Calculated properties

When vanadium zinc tin carbide (V4ZnSnC2) [P-6m2] is calculated with r²SCAN, the average volume per atom is 13 A^3/atom.